Relaxed structures from a DFT study of an Al vacancy near the interface of pseudomorphic Al0.25Ga0.75N on GaN(0001)

They can include metastable forms and reference structures, such as a clean host or a free molecule. Learned potentials proposed many of the starting structures, and made any amorphous part.

A periodic cell (Al39Ga280N320, net moment 3 μB), relaxed in HSE06:
639
Lattice="12.7344 11.0283 0 -12.7344 11.0283 0 0 0 25.7721" pbc="T T T"
N -0.001 1.84 0.713
N -4.779 4.594 0.713
N -1.591 4.594 0.713
N 1.589 4.594 0.713
N 4.777 4.594 0.709
N -6.368 7.352 0.669
N -3.185 7.354 0.713
N -0.001 7.352 0.669
N 3.182 7.355 0.713
N 6.366 7.353 0.668
N -11.142 10.108 0.713
N -7.962 10.108 0.713
N -4.775 10.108 0.713
N -1.595 10.108 0.713
N 1.592 10.108 0.713
N 4.772 10.109 0.713
N 7.96 10.109 0.713
N 11.139 10.108 0.713
N -9.552 12.866 0.668
N -6.368 12.869 0.709
N -3.185 12.866 0.668
N -0.001 12.869 0.713
N 3.183 12.867 0.669
N 6.366 12.869 0.713
N 9.55 12.867 0.669
N -4.779 15.622 0.709
N -1.591 15.623 0.713
N 1.589 15.622 0.713
N 4.776 15.622 0.713
N -3.185 18.383 0.713
N -0.001 18.381 0.669
N 3.182 18.383 0.713
Ga -3.185 3.671 1.337
Ga -0.001 3.676 1.349
Ga 3.183 3.671 1.334
Ga -4.781 6.436 1.336
Ga -1.588 6.436 1.336
Ga 1.586 6.436 1.336
Ga 4.779 6.435 1.334
Ga -9.552 9.19 1.349
Ga -6.368 9.185 1.336
Ga -3.185 9.19 1.349
Ga -0.001 9.185 1.336
Ga 3.182 9.191 1.349
Ga 6.366 9.185 1.336
Ga 9.55 9.191 1.349
Ga -11.139 11.95 1.336
Ga -7.964 11.951 1.334
Ga -4.772 11.951 1.334
Ga -1.598 11.95 1.336
Ga 1.596 11.95 1.337
Ga 4.769 11.951 1.337
Ga 7.963 11.951 1.337
Ga 11.136 11.95 1.337
Ga -6.368 14.704 1.347
Ga -3.185 14.699 1.334
Ga -0.001 14.705 1.349
Ga 3.183 14.699 1.337
Ga 6.366 14.705 1.35
Ga -4.782 17.464 1.334
Ga -1.588 17.464 1.336
Ga 1.586 17.464 1.336
Ga 4.779 17.464 1.336
Ga -0.001 20.213 1.336
N -3.185 3.674 3.294
N -0.001 3.676 3.301
N 3.183 3.674 3.292
N -4.778 6.434 3.293
N -1.591 6.434 3.293
N 1.589 6.435 3.293
N 4.776 6.434 3.292
N -9.552 9.19 3.301
N -6.368 9.188 3.293
N -3.185 9.19 3.301
N -0.001 9.188 3.293
N 3.182 9.191 3.301
N 6.366 9.188 3.293
N 9.55 9.191 3.301
N -11.142 11.948 3.293
N -7.962 11.949 3.292
N -4.775 11.949 3.292
N -1.595 11.948 3.293
N 1.593 11.949 3.293
N 4.772 11.949 3.293
N 7.96 11.949 3.293
N 11.139 11.949 3.293
N -6.368 14.704 3.3
N -3.185 14.703 3.292
N -0.001 14.705 3.301
N 3.182 14.703 3.294
N 6.366 14.705 3.302
N -4.778 17.462 3.292
N -1.591 17.463 3.293
N 1.589 17.463 3.293
N 4.776 17.463 3.293
N -0.001 20.217 3.293
Ga -0.001 1.837 3.93
Ga -4.776 4.596 3.93
Ga -1.594 4.596 3.93
Ga 1.592 4.596 3.929
Ga 4.773 4.596 3.929
Ga -6.368 7.352 3.933
Ga -3.185 7.351 3.93
Ga -0.001 7.352 3.933
Ga 3.183 7.351 3.929
Ga 6.366 7.352 3.932
Ga -11.145 10.11 3.93
Ga -7.959 10.11 3.929
Ga -4.778 10.11 3.929
Ga -1.592 10.11 3.93
Ga 1.59 10.11 3.93
Ga 4.775 10.11 3.93
Ga 7.957 10.11 3.93
Ga 11.142 10.11 3.93
Ga -9.552 12.867 3.932
Ga -6.368 12.865 3.929
Ga -3.185 12.867 3.932
Ga -0.001 12.865 3.93
Ga 3.182 12.867 3.934
Ga 6.366 12.866 3.93
Ga 9.55 12.867 3.934
Ga -4.776 15.624 3.929
Ga -1.594 15.624 3.929
Ga 1.592 15.624 3.93
Ga 4.773 15.624 3.93
Ga -3.185 18.38 3.929
Ga -0.001 18.381 3.933
Ga 3.182 18.38 3.93
N -0.002 1.838 5.886
N -4.776 4.596 5.887
N -1.593 4.596 5.887
N 1.591 4.596 5.886
N 4.774 4.595 5.885
N -6.368 7.352 5.888
N -3.185 7.352 5.887
N -0.001 7.352 5.888
N 3.182 7.352 5.886
N 6.366 7.353 5.887
N -11.144 10.109 5.886
N -7.96 10.109 5.886
N -4.777 10.109 5.886
N -1.592 10.109 5.886
N 1.59 10.11 5.887
N 4.774 10.11 5.886
N 7.958 10.11 5.886
N 11.142 10.11 5.887
N -9.552 12.866 5.887
N -6.368 12.866 5.885
N -3.185 12.866 5.887
N -0.001 12.866 5.886
N 3.182 12.867 5.888
N 6.366 12.866 5.887
N 9.55 12.867 5.888
N -4.776 15.624 5.885
N -1.593 15.624 5.886
N 1.591 15.624 5.887
N 4.774 15.624 5.887
N -3.185 18.38 5.886
N -0.001 18.381 5.888
N 3.182 18.38 5.887
Ga -3.185 3.677 6.523
Ga -0.001 3.676 6.522
Ga 3.182 3.677 6.521
Ga -4.776 6.433 6.523
Ga -1.593 6.433 6.523
Ga 1.591 6.433 6.522
Ga 4.774 6.433 6.521
Ga -9.552 9.19 6.522
Ga -6.368 9.191 6.522
Ga -3.185 9.19 6.522
Ga -0.001 9.191 6.523
Ga 3.182 9.191 6.522
Ga 6.366 9.192 6.521
Ga 9.55 9.191 6.522
Ga -11.145 11.947 6.521
Ga -7.96 11.947 6.521
Ga -4.777 11.947 6.521
Ga -1.592 11.947 6.521
Ga 1.59 11.947 6.523
Ga 4.775 11.948 6.523
Ga 7.957 11.948 6.523
Ga 11.142 11.947 6.523
Ga -6.368 14.704 6.521
Ga -3.185 14.705 6.521
Ga -0.001 14.704 6.522
Ga 3.182 14.705 6.523
Ga 6.366 14.705 6.523
Ga -4.776 17.461 6.521
Ga -1.593 17.461 6.522
Ga 1.591 17.461 6.523
Ga 4.774 17.461 6.523
Ga -0.001 20.219 6.523
N -3.185 3.677 8.479
N -0.002 3.676 8.48
N 3.182 3.677 8.477
N -4.776 6.434 8.479
N -1.593 6.433 8.479
N 1.59 6.433 8.477
N 4.774 6.433 8.477
N -9.553 9.19 8.48
N -6.368 9.19 8.477
N -3.184 9.19 8.48
N -0.001 9.19 8.478
N 3.183 9.191 8.48
N 6.366 9.192 8.477
N 9.549 9.191 8.48
N -11.145 11.947 8.477
N -7.96 11.947 8.477
N -4.777 11.947 8.477
N -1.592 11.947 8.477
N 1.591 11.947 8.478
N 4.774 11.948 8.478
N 7.957 11.948 8.478
N 11.141 11.947 8.478
N -6.368 14.704 8.48
N -3.184 14.705 8.477
N -0.001 14.704 8.48
N 3.183 14.705 8.479
N 6.366 14.705 8.481
N -4.776 17.462 8.477
N -1.593 17.462 8.477
N 1.591 17.461 8.479
N 4.774 17.462 8.479
N -0.002 20.219 8.478
Ga -0.002 1.837 9.115
Ga -4.776 4.596 9.116
Ga -1.594 4.596 9.115
Ga 1.591 4.596 9.113
Ga 4.773 4.596 9.113
Ga -6.368 7.352 9.113
Ga -3.185 7.351 9.116
Ga -0.001 7.352 9.113
Ga 3.182 7.352 9.114
Ga 6.366 7.354 9.109
Ga -11.145 10.11 9.115
Ga -7.959 10.109 9.114
Ga -4.778 10.109 9.114
Ga -1.591 10.11 9.115
Ga 1.59 10.11 9.115
Ga 4.775 10.111 9.115
Ga 7.957 10.111 9.115
Ga 11.142 10.11 9.115
Ga -9.553 12.866 9.109
Ga -6.368 12.865 9.113
Ga -3.184 12.866 9.109
Ga -0.001 12.865 9.115
Ga 3.183 12.867 9.113
Ga 6.366 12.866 9.115
Ga 9.549 12.867 9.113
Ga -4.775 15.624 9.113
Ga -1.593 15.625 9.113
Ga 1.592 15.624 9.115
Ga 4.773 15.625 9.116
Ga -3.184 18.38 9.114
Ga -0.001 18.38 9.113
Ga 3.182 18.379 9.116
N -0.002 1.835 11.072
N -4.774 4.597 11.073
N -1.595 4.597 11.072
N 1.592 4.597 11.07
N 4.771 4.597 11.071
N -3.184 7.349 11.073
N -6.368 7.353 11.068
N 0 7.352 11.068
N 3.181 7.351 11.07
N 6.366 7.355 11.061
N -11.147 10.11 11.072
N -7.958 10.109 11.07
N -4.779 10.109 11.07
N -1.59 10.11 11.072
N 1.588 10.111 11.072
N 4.777 10.112 11.072
N 7.955 10.112 11.072
N 11.143 10.111 11.072
N -9.555 12.865 11.061
N -6.368 12.863 11.071
N -3.182 12.865 11.061
N -0.001 12.864 11.072
N 3.183 12.867 11.067
N 6.366 12.865 11.072
N 9.549 12.867 11.067
N -4.774 15.625 11.071
N -1.594 15.626 11.07
N 1.593 15.625 11.072
N 4.772 15.625 11.073
N -3.183 18.379 11.07
N -0.002 18.38 11.068
N 3.182 18.377 11.073
Ga -3.185 3.675 11.71
Ga -0.002 3.676 11.699
Ga 3.179 3.672 11.704
Ga -4.778 6.435 11.711
Ga -1.59 6.434 11.711
Ga 1.59 6.434 11.711
Ga 4.777 6.439 11.704
Ga -9.553 9.19 11.699
Ga -6.368 9.189 11.711
Ga -3.184 9.19 11.699
Ga 0 9.188 11.711
Ga 3.183 9.191 11.699
Ga 6.366 9.19 11.71
Ga 9.549 9.191 11.699
Ga -11.143 11.948 11.71
Ga -7.966 11.946 11.704
Ga -4.771 11.946 11.704
Ga -1.594 11.948 11.71
Ga 1.593 11.949 11.71
Ga 4.772 11.949 11.71
Ga 7.96 11.949 11.71
Ga 11.139 11.949 11.71
Ga -6.368 14.704 11.691
Ga -3.181 14.7 11.704
Ga -0.001 14.704 11.699
Ga 3.183 14.703 11.71
Ga 6.366 14.705 11.699
Ga -4.779 17.467 11.704
Ga -1.592 17.462 11.711
Ga 1.588 17.463 11.711
Ga 4.776 17.463 11.711
Ga -0.002 20.216 11.71
N -0.002 3.676 13.647
N -9.554 9.19 13.647
N -3.183 9.19 13.647
N 3.183 9.192 13.647
N 9.549 9.192 13.647
N -0.001 14.704 13.647
N 6.366 14.706 13.647
N -3.185 3.642 13.671
N 3.179 3.636 13.661
N 1.564 6.449 13.673
N -4.807 6.452 13.672
N -1.561 6.45 13.671
N 4.808 6.456 13.661
N -6.368 9.158 13.673
N 0.001 9.154 13.671
N 6.366 9.159 13.671
N -11.117 11.963 13.671
N -7.997 11.964 13.661
N -4.74 11.964 13.661
N -1.62 11.963 13.671
N 1.622 11.965 13.671
N 4.744 11.967 13.671
N 7.988 11.967 13.671
N 11.11 11.965 13.671
N -6.368 14.704 13.651
N -3.181 14.664 13.661
N 3.183 14.671 13.671
N -4.81 17.485 13.661
N -1.566 17.477 13.673
N 1.559 17.479 13.671
N 4.804 17.48 13.672
N -0.003 20.183 13.671
Ga -0.003 1.84 14.287
Ga -4.778 4.596 14.288
Ga -1.592 4.594 14.287
Ga 1.591 4.592 14.289
Ga 4.779 4.592 14.267
Al -6.368 7.354 14.275
Ga -3.184 7.354 14.288
Al 0.001 7.351 14.275
Ga 3.186 7.355 14.289
Al 6.366 7.355 14.27
Ga -11.144 10.106 14.287
Ga -7.964 10.11 14.289
Ga -4.773 10.11 14.289
Ga -1.593 10.106 14.287
Ga 1.593 10.109 14.287
Ga 4.772 10.111 14.287
Ga 7.96 10.111 14.287
Ga 11.139 10.109 14.287
Al -9.555 12.865 14.27
Ga -6.368 12.872 14.266
Al -3.182 12.865 14.27
Ga 0.001 12.868 14.287
Al 3.183 12.868 14.274
Ga 6.366 12.87 14.287
Al 9.549 12.868 14.274
Ga -4.781 15.621 14.266
Ga -1.593 15.62 14.289
Ga 1.589 15.622 14.287
Ga 4.776 15.624 14.288
Ga -3.188 18.383 14.289
Al -0.003 18.379 14.274
Ga 3.181 18.382 14.288
N -0.006 1.873 16.245
N -4.809 4.579 16.245
N -1.569 4.576 16.244
N 1.539 4.576 16.245
N 4.587 4.703 16.176
N -6.368 7.351 16.17
N -3.181 7.38 16.245
N -0.001 7.351 16.17
N 3.173 7.407 16.245
N 6.366 7.367 16.169
N -11.118 10.087 16.245
N -8.003 10.073 16.245
N -4.734 10.073 16.245
N -1.619 10.087 16.245
N 1.619 10.098 16.244
N 4.743 10.099 16.245
N 7.989 10.099 16.245
N 11.113 10.098 16.244
N -6.368 12.648 16.175
N -9.564 12.859 16.169
N -3.172 12.859 16.169
N 0.003 12.901 16.245
N 3.184 12.869 16.169
N 6.366 12.904 16.245
N 9.548 12.869 16.169
N -1.541 15.605 16.245
N 1.567 15.605 16.244
N 4.806 15.607 16.245
N -4.588 15.732 16.175
N -3.175 18.436 16.245
N -0.002 18.379 16.17
N 3.179 18.409 16.245
Ga -3.189 3.669 16.849
Al -0.014 3.674 16.846
Ga -4.784 6.437 16.848
Ga -1.584 6.434 16.849
Ga 1.585 6.437 16.847
Al -9.561 9.179 16.846
Ga -6.368 9.182 16.847
Al -3.176 9.179 16.846
Ga 0.003 9.18 16.849
Al 3.179 9.203 16.846
Al 9.553 9.203 16.846
Ga -11.149 11.944 16.85
Ga -1.588 11.944 16.85
Ga 1.601 11.954 16.849
Ga 4.768 11.957 16.849
Ga 7.964 11.957 16.849
Ga 11.131 11.954 16.849
Al 0.011 14.702 16.846
Ga 3.187 14.697 16.849
Al 6.366 14.706 16.844
Ga -1.588 17.465 16.847
Ga 1.581 17.462 16.849
Ga 4.781 17.466 16.848
Ga -0.005 20.208 16.849
Ga 3.149 3.643 16.867
Ga 4.786 6.479 16.867
Ga 6.366 9.197 16.85
Ga -8.006 11.933 16.867
Ga -4.731 11.933 16.867
Ga -3.151 14.671 16.868
Ga -4.788 17.508 16.867
N -0.007 3.675 18.739
N -9.557 9.185 18.739
N -3.18 9.186 18.739
N 3.182 9.197 18.739
N 9.55 9.197 18.739
N 0.004 14.703 18.739
N 6.366 14.706 18.737
N -3.187 3.639 18.807
N 3.169 3.634 18.813
N -4.809 6.452 18.806
N -1.559 6.45 18.807
N 1.558 6.452 18.806
N 4.804 6.466 18.813
N -6.368 9.152 18.806
N 0.001 9.152 18.807
N 6.366 9.157 18.808
N -11.114 11.964 18.808
N -8.004 11.956 18.813
N -4.733 11.957 18.813
N -1.622 11.964 18.808
N 1.625 11.968 18.807
N 4.742 11.969 18.807
N 7.99 11.969 18.807
N 11.108 11.968 18.807
N -3.172 14.662 18.813
N 3.184 14.667 18.807
N -4.807 17.495 18.813
N -1.561 17.48 18.806
N 1.557 17.478 18.807
N 4.806 17.48 18.806
N -0.003 20.181 18.807
N -6.368 14.704 18.935
Ga -0.003 1.846 19.413
Ga -4.784 4.592 19.411
Ga -1.589 4.591 19.412
Ga 1.574 4.593 19.414
Ga 4.756 4.606 19.397
Al -6.368 7.351 19.409
Ga -3.183 7.357 19.412
Al -0.001 7.352 19.41
Ga 3.176 7.368 19.414
Al 6.366 7.358 19.419
Ga -11.139 10.103 19.412
Ga -7.971 10.095 19.414
Ga -4.766 10.095 19.414
Ga -1.597 10.103 19.412
Ga 1.597 10.108 19.412
Ga 4.767 10.109 19.413
Ga 7.965 10.109 19.413
Ga 11.135 10.108 19.412
Ga -6.368 12.845 19.397
Al -9.557 12.863 19.419
Al -3.18 12.863 19.419
Ga 0.001 12.874 19.413
Al 3.183 12.868 19.411
Ga 6.366 12.876 19.411
Al 9.549 12.868 19.411
Ga -4.759 15.634 19.397
Ga -1.577 15.621 19.414
Ga 1.587 15.619 19.412
Ga 4.782 15.62 19.411
Ga -3.179 18.396 19.414
Al -0.001 18.38 19.41
Ga 3.181 18.385 19.412
N -6.368 7.351 21.299
N -0.002 7.352 21.3
N 6.366 7.355 21.306
N -9.554 12.865 21.305
N -3.183 12.865 21.305
N 3.183 12.867 21.3
N 9.549 12.867 21.3
N -0.001 18.381 21.3
N -0.002 1.875 21.371
N -4.809 4.577 21.369
N -1.562 4.576 21.37
N 1.554 4.577 21.371
N 4.796 4.583 21.37
N -3.184 7.388 21.37
N 3.18 7.393 21.371
N -11.112 10.09 21.37
N -7.994 10.087 21.371
N -4.743 10.086 21.371
N -1.625 10.09 21.37
N 1.622 10.092 21.37
N 4.742 10.092 21.37
N 7.99 10.092 21.37
N 11.11 10.092 21.37
N -6.368 12.891 21.37
N 0 12.904 21.371
N 6.366 12.905 21.37
N -4.798 15.611 21.37
N -1.557 15.606 21.371
N 1.56 15.605 21.37
N 4.807 15.605 21.369
N -3.182 18.421 21.371
N 3.182 18.416 21.37
Ga -3.186 3.668 21.974
Al -0.003 3.676 21.976
Ga 3.179 3.668 21.974
Ga -4.784 6.437 21.973
Ga -1.585 6.437 21.973
Ga 1.582 6.438 21.974
Ga 4.779 6.44 21.974
Al -9.553 9.188 21.975
Ga -6.368 9.18 21.974
Al -3.184 9.188 21.975
Ga -0.001 9.181 21.973
Al 3.182 9.193 21.975
Ga 6.366 9.184 21.976
Al 9.55 9.193 21.975
Ga -7.969 11.948 21.974
Ga -4.768 11.948 21.974
Ga -11.138 11.95 21.975
Ga -1.598 11.95 21.975
Ga 1.599 11.953 21.974
Ga 4.767 11.953 21.974
Ga 7.965 11.953 21.974
Ga 11.133 11.953 21.974
Al -6.368 14.704 21.951
Ga -3.182 14.696 21.974
Al 0.001 14.704 21.976
Ga 3.183 14.696 21.974
Al 6.366 14.705 21.974
Ga -4.782 17.469 21.974
Ga -1.584 17.467 21.974
Ga 1.583 17.465 21.973
Ga 4.782 17.466 21.973
Ga -0.002 20.21 21.973
N -3.185 3.637 23.93
N 3.181 3.636 23.93
N -0.002 3.676 23.869
N -4.811 6.453 23.93
N -1.559 6.453 23.93
N 1.556 6.453 23.93
N 4.808 6.455 23.93
N -9.553 9.19 23.868
N -6.368 9.15 23.93
N -3.184 9.19 23.868
N -0.001 9.151 23.93
N 3.182 9.191 23.868
N 6.366 9.152 23.931
N 9.55 9.191 23.868
N -11.111 11.966 23.931
N -7.995 11.966 23.93
N -4.741 11.966 23.93
N -1.626 11.966 23.931
N 1.625 11.968 23.93
N 4.74 11.968 23.93
N 7.992 11.968 23.93
N 11.107 11.968 23.93
N -6.368 14.704 23.854
N -3.183 14.665 23.93
N -0.001 14.704 23.869
N 3.183 14.665 23.93
N 6.366 14.705 23.868
N -4.81 17.483 23.93
N -1.558 17.482 23.93
N 1.556 17.481 23.93
N 4.809 17.481 23.93
N -0.002 20.179 23.93
Ga -0.002 1.843 24.533
Ga -4.781 4.593 24.532
Ga -1.589 4.593 24.532
Ga 1.586 4.593 24.532
Ga 4.78 4.592 24.526
Al -6.368 7.352 24.541
Ga -3.185 7.357 24.532
Al -0.001 7.352 24.541
Ga 3.182 7.358 24.532
Al 6.366 7.353 24.541
Ga -11.14 10.106 24.532
Ga -7.965 10.106 24.532
Ga -4.772 10.106 24.532
Ga -1.597 10.106 24.532
Ga 1.595 10.107 24.532
Ga 4.77 10.108 24.533
Ga 7.962 10.108 24.533
Ga 11.137 10.107 24.532
Al -9.552 12.866 24.541
Ga -6.368 12.874 24.526
Al -3.184 12.866 24.541
Ga -0.001 12.872 24.533
Al 3.183 12.867 24.542
Ga 6.366 12.872 24.532
Al 9.549 12.867 24.542
Ga -4.783 15.62 24.526
Ga -1.588 15.621 24.532
Ga 1.587 15.621 24.532
Ga 4.779 15.621 24.532
Ga -3.185 18.386 24.532
Al -0.001 18.381 24.541
Ga 3.182 18.385 24.532
